First-principles data

| crystal | space group | functional | calculated smallest direct gap [eV] |
|---|---|---|---|
| KLiAgVTe4 | I-4 | r²SCANh | 0.561 |
| Sn2BiNbO6 | R3, rhombohedral | rVV10 | 2.534 |